Simulation summary

## Al4CoIr5, (110) slab, about 8 Å thick, with Cu for the outermost Co
r2SCAN meta-GGA results
WF: 5.07 eV

## Ni2CoMn(100) slab in #139, 5.2 Å film
DFT-LDA results
WF: 4.60 eV

## InAg2Y3(110) slab in #123, 10.2 Å film
HSE06 hybrid DFT results
WF: 3.49 eV

## TiZr2HfN4(11-20) slab in #156, 6.2 Å film
HSE06 hybrid DFT results
WF: 3.76 eV

## Zn4Rh2Y(001) slab in #136, 10.3 Å film
r2SCAN meta-GGA results
WF: 4.17 eV

## Ti4CSb2, (001) slab, about 14 Å thick (on the ordered crystal's own axes), with Sc for the outermost Ti
HSE06 hybrid DFT results
WF: 3.17 eV

## Ga2PdY(010) slab in #63, 10.0 Å film
r2SCAN meta-GGA results
WF: 3.32 eV

## GaNiZr4(101) slab in #124, 6.1 Å film
DFT (PBEsol) results
WF: 3.71 eV

## Sr3Pt4Ge2 in C2/m, (001) surface, 8.5 Å film
HSE06 hybrid DFT results
WF: 3.64 eV

## RuMo2V3(110) slab in #123, 8.5 Å film
HSE06 hybrid DFT results
WF: 4.65 eV

## Al2NbTa2(101) slab in #127, 12.4 Å film
DFT-LDA results
WF: 3.81 eV

## TiIr5 in Cmmm, (100) surface, 7.6 Å film
optPBE-vdW results
WF: 5.18 eV